Pd12InSb3 (space group P4/mmm)
functional: DFT (r2SCAN)
number of electrons in occupied 5s states per Sb atom: 1.6
centroid of the occupied Sb 5s PDOS (E_F = 0): -10.12 eV
number of electrons in occupied 5p states per Sb atom: 3.0
centroid of the occupied Sb 5p PDOS (E_F = 0): -5.10 eV

Zr-Pt-Zn compound Zr11Pt4Zn9 (space group No. 65)
functional: DFT (r2SCAN)
number of electrons in occupied 4d states per Zr atom: 3.3
centroid of the occupied Zr 4d PDOS (E_F = 0): -2.11 eV
number of electrons in occupied 5d states per Pt atom: 8.8
centroid of the occupied Pt 5d PDOS (E_F = 0): -4.41 eV
number of electrons in occupied 3d states per Zn atom: 9.9
centroid of the occupied Zn 3d PDOS (E_F = 0): -7.23 eV

Cu2ZnIrO6 (copper zinc iridium oxide) (space group No. 1)
functional: r2SCAN+U
number of electrons in occupied 3d states per Cu atom: 9.2
occupied Cu 3d band centre relative to the VBM: -3.63 eV
number of electrons in occupied 3d states per Zn atom: 9.9
occupied Zn 3d band centre relative to the VBM: -5.13 eV
number of electrons in occupied 5d states per Ir atom: 6.1
occupied Ir 5d band centre relative to the VBM: -4.89 eV

La-Ni-Rh compound La4NiRh3 (space group No. 25)
functional: DFT (r2SCAN)
number of electrons in occupied 4d states per Rh atom: 8.4
centroid of the occupied Rh 4d PDOS (E_F = 0): -2.32 eV

RbGdW2O8 (space group C2/c)
functional: DFT (r2SCAN)
number of electrons in occupied 4p states per Rb atom: 6.0
occupied Rb 4p band centre relative to the VBM: -8.07 eV
number of electrons in occupied 5d states per Gd atom: 1.1
occupied Gd 5d band centre relative to the VBM: -2.57 eV
number of electrons in occupied 4f states per Gd atom: 7.1
occupied Gd 4f band centre relative to the VBM: -1.99 eV

Ba-Pd-In-Ga compound BaPd2InGa (space group No. 129)
functional: DFT (r2SCAN)
number of electrons in occupied 5p states per Ba atom: 5.9
centroid of the occupied Ba 5p PDOS (E_F = 0): -13.59 eV
number of electrons in occupied 4d states per Pd atom: 9.4
centroid of the occupied Pd 4d PDOS (E_F = 0): -3.07 eV
number of electrons in occupied 5s states per In atom: 1.4
centroid of the occupied In 5s PDOS (E_F = 0): -5.59 eV

SrCu3Ge (strontium copper germanide) (space group No. 129)
functional: DFT (r2SCAN)
number of electrons in occupied 3d states per Cu atom: 9.8
centroid of the occupied Cu 3d PDOS (E_F = 0): -3.22 eV
number of electrons in occupied 4s states per Ge atom: 1.6
centroid of the occupied Ge 4s PDOS (E_F = 0): -9.10 eV
number of electrons in occupied 4p states per Ge atom: 3.7
centroid of the occupied Ge 4p PDOS (E_F = 0): -3.28 eV

V6Ge2B (space group No. 189)
functional: DFT (r2SCAN)
number of electrons in occupied 3d states per V atom: 4.0
centroid of the occupied V 3d PDOS (E_F = 0): -1.91 eV
number of electrons in occupied 4s states per Ge atom: 1.4
centroid of the occupied Ge 4s PDOS (E_F = 0): -9.66 eV
number of electrons in occupied 4p states per Ge atom: 3.1
centroid of the occupied Ge 4p PDOS (E_F = 0): -3.78 eV

Nb4Sn2C (niobium tin carbide) (space group No. 55)
functional: DFT (r2SCAN)
number of electrons in occupied 2p states per C atom: 3.1
centroid of the occupied C 2p PDOS (E_F = 0): -4.49 eV

Ca-Ag-Ga compound CaAg2Ga6 (space group No. 71)
functional: DFT (r2SCAN)
number of electrons in occupied 4d states per Ag atom: 9.7
centroid of the occupied Ag 4d PDOS (E_F = 0): -5.35 eV
number of electrons in occupied 4s states per Ga atom: 1.1
centroid of the occupied Ga 4s PDOS (E_F = 0): -6.75 eV
number of electrons in occupied 4p states per Ga atom: 2.3
centroid of the occupied Ga 4p PDOS (E_F = 0): -3.38 eV

C24H12F8I2N6O2 (space group No. 2)
functional: r2SCAN+rVV10
number of electrons in occupied 2p states per N atom: 3.3
occupied N 2p band centre relative to the VBM: -4.28 eV
number of electrons in occupied 5p states per I atom: 4.8
occupied I 5p band centre relative to the VBM: -1.52 eV
number of electrons in occupied 2p states per F atom: 5.2
occupied F 2p band centre relative to the VBM: -6.36 eV

Ni-Zn-Al compound Ni2ZnAl2 (space group No. 164)
functional: DFT (r2SCAN)
number of electrons in occupied 3d states per Ni atom: 9.0
centroid of the occupied Ni 3d PDOS (E_F = 0): -2.01 eV
number of electrons in occupied 3d states per Zn atom: 9.9
centroid of the occupied Zn 3d PDOS (E_F = 0): -7.26 eV
number of electrons in occupied 3p states per Al atom: 2.5
centroid of the occupied Al 3p PDOS (E_F = 0): -3.47 eV

Zr-Pd-Al compound Zr6PdAl (space group No. 139)
functional: DFT (r2SCAN)
number of electrons in occupied 4d states per Zr atom: 3.1
centroid of the occupied Zr 4d PDOS (E_F = 0): -1.56 eV
number of electrons in occupied 4d states per Pd atom: 9.2
centroid of the occupied Pd 4d PDOS (E_F = 0): -3.58 eV
number of electrons in occupied 3p states per Al atom: 2.4
centroid of the occupied Al 3p PDOS (E_F = 0): -2.60 eV

Fr2RbBiF6 (francium rubidium bismuth fluoride) (space group No. 14)
functional: DFT (r2SCAN)
number of electrons in occupied 2p states per F atom: 5.7
occupied F 2p band centre relative to the VBM: -2.49 eV

niobium oxytribromide (space group No. 113)
functional: r2SCAN+rVV10
number of electrons in occupied 4d states per Nb atom: 3.0
occupied Nb 4d band centre relative to the VBM: -3.03 eV
number of electrons in occupied 2p states per O atom: 4.7
occupied O 2p band centre relative to the VBM: -3.17 eV
number of electrons in occupied 4p states per Br atom: 5.2
occupied Br 4p band centre relative to the VBM: -1.44 eV

La2Ni3RuSn4 (space group P-4m2)
functional: DFT (r2SCAN)
number of electrons in occupied 5d states per La atom: 2.2
centroid of the occupied La 5d PDOS (E_F = 0): -2.44 eV
number of electrons in occupied 4f states per La atom: 0.2
centroid of the occupied La 4f PDOS (E_F = 0): -1.61 eV
number of electrons in occupied 3d states per Ni atom: 8.9
centroid of the occupied Ni 3d PDOS (E_F = 0): -1.83 eV

Zr-Au-Zn compound Zr3Au2Zn7 (space group No. 166)
functional: DFT (r2SCAN)
number of electrons in occupied 4d states per Zr atom: 3.5
centroid of the occupied Zr 4d PDOS (E_F = 0): -1.72 eV
number of electrons in occupied 5d states per Au atom: 9.7
centroid of the occupied Au 5d PDOS (E_F = 0): -5.25 eV
number of electrons in occupied 3d states per Zn atom: 10
centroid of the occupied Zn 3d PDOS (E_F = 0): -7.48 eV

CdMn3Br8 (cadmium manganese bromide) (space group No. 166)
functional: r2SCAN+U+rVV10
number of electrons in occupied 4d states per Cd atom: 10
occupied Cd 4d band centre relative to the VBM: -7.54 eV
number of electrons in occupied 3d states per Mn atom: 5.2
occupied Mn 3d band centre relative to the VBM: -3.23 eV
number of electrons in occupied 4p states per Br atom: 5.6
occupied Br 4p band centre relative to the VBM: -2.12 eV

Eu5Cr2O12 (europium chromium oxide) (space group No. 12)
functional: DFT (r2SCAN)
number of electrons in occupied 2p states per O atom: 4.8
centroid of the occupied O 2p PDOS (E_F = 0): -2.94 eV

Li11GeAs5 (space group Cm)
functional: DFT (r2SCAN)
number of electrons in occupied 4s states per Ge atom: 1.4
centroid of the occupied Ge 4s PDOS (E_F = 0): -9.24 eV
number of electrons in occupied 4p states per Ge atom: 2.4
number of electrons in occupied 4s states per As atom: 1.7
centroid of the occupied As 4s PDOS (E_F = 0): -10.18 eV
number of electrons in occupied 4p states per As atom: 4.6

CsAuSe4 (cesium gold selenide) (space group No. 63)
functional: r2SCAN+rVV10
number of electrons in occupied 5p states per Cs atom: 6.0
occupied Cs 5p band centre relative to the VBM: -8.52 eV
number of electrons in occupied 5d states per Au atom: 9.4
occupied Au 5d band centre relative to the VBM: -4.64 eV
number of electrons in occupied 4p states per Se atom: 4.4
occupied Se 4p band centre relative to the VBM: -3.03 eV

V-Rh-Ir compound VRhIr2 (space group No. 40)
functional: DFT (r2SCAN)
number of electrons in occupied 3d states per V atom: 3.8
centroid of the occupied V 3d PDOS (E_F = 0): -2.41 eV
number of electrons in occupied 4d states per Rh atom: 8.2
centroid of the occupied Rh 4d PDOS (E_F = 0): -3.37 eV
number of electrons in occupied 5d states per Ir atom: 7.8
centroid of the occupied Ir 5d PDOS (E_F = 0): -3.78 eV

Na2Au (space group I4/mcm)
functional: DFT (r2SCAN)
number of electrons in occupied 5d states per Au atom: 9.8
centroid of the occupied Au 5d PDOS (E_F = 0): -4.30 eV

LaPd2SbAs (space group No. 129)
functional: DFT (r2SCAN)
number of electrons in occupied 5s states per Sb atom: 1.5
centroid of the occupied Sb 5s PDOS (E_F = 0): -10.10 eV
number of electrons in occupied 5p states per Sb atom: 3.5
centroid of the occupied Sb 5p PDOS (E_F = 0): -3.47 eV
number of electrons in occupied 4s states per As atom: 1.6
centroid of the occupied As 4s PDOS (E_F = 0): -11.39 eV

Y2SnTe (yttrium tin telluride) (space group No. 123)
functional: r2SCAN+rVV10
number of electrons in occupied 4d states per Y atom: 2.0
centroid of the occupied Y 4d PDOS (E_F = 0): -2.52 eV
number of electrons in occupied 5s states per Sn atom: 1.4
centroid of the occupied Sn 5s PDOS (E_F = 0): -7.11 eV
number of electrons in occupied 5p states per Sn atom: 3.2
centroid of the occupied Sn 5p PDOS (E_F = 0): -1.47 eV

YSc3C2Te2 (space group P3m1)
functional: DFT (r2SCAN)
number of electrons in occupied 4d states per Y atom: 2.0
number of electrons in occupied 3d states per Sc atom: 1.7
number of electrons in occupied 2p states per C atom: 3.5
centroid of the occupied C 2p PDOS (E_F = 0): -1.96 eV
number of electrons in occupied 5s states per Te atom: 1.7
centroid of the occupied Te 5s PDOS (E_F = 0): -11.71 eV

C18H14O2S2 (space group No. 2)
functional: r2SCAN+rVV10
number of electrons in occupied 2p states per C atom: 2.7
occupied C 2p band centre relative to the VBM: -5.72 eV
number of electrons in occupied 1s states per H atom: 0.7
occupied H 1s band centre relative to the VBM: -6.79 eV
number of electrons in occupied 2p states per O atom: 4.6
occupied O 2p band centre relative to the VBM: -4.19 eV

Sr3LuRhO6 (strontium lutetium rhodium oxide) (space group No. 167)
functional: DFT (r2SCAN)
number of electrons in occupied 5d states per Lu atom: 1.3
occupied Lu 5d band centre relative to the VBM: -3.55 eV
number of electrons in occupied 4f states per Lu atom: 14
occupied Lu 4f band centre relative to the VBM: -2.81 eV
number of electrons in occupied 4d states per Rh atom: 7.3
occupied Rh 4d band centre relative to the VBM: -2.45 eV

BaSrCdSbP (space group No. 36)
functional: r2SCAN+rVV10
number of electrons in occupied 5p states per Sb atom: 4.8
occupied Sb 5p band centre relative to the VBM: -1.55 eV
number of electrons in occupied 3p states per P atom: 4.8
occupied P 3p band centre relative to the VBM: -1.81 eV

La3Y4S8 (lanthanum yttrium sulfide) (space group No. 12)
functional: DFT (r2SCAN)
number of electrons in occupied 5d states per La atom: 2.1
number of electrons in occupied 4f states per La atom: 0.2
centroid of the occupied La 4f PDOS (E_F = 0): -2.92 eV
number of electrons in occupied 4d states per Y atom: 1.9
number of electrons in occupied 3p states per S atom: 4.6
centroid of the occupied S 3p PDOS (E_F = 0): -4.73 eV

Ba-Sr compound Ba4Sr3 (space group No. 139)
functional: DFT (r2SCAN)
number of electrons in occupied 5p states per Ba atom: 6.0
centroid of the occupied Ba 5p PDOS (E_F = 0): -14.78 eV

C4H10BaN8O6 (space group P-1)
functional: r2SCAN+rVV10
number of electrons in occupied 5p states per Ba atom: 6.0
occupied Ba 5p band centre relative to the VBM: -10.64 eV
number of electrons in occupied 2p states per C atom: 2.2
occupied C 2p band centre relative to the VBM: -6.18 eV
number of electrons in occupied 2p states per O atom: 5.0
occupied O 2p band centre relative to the VBM: -4.15 eV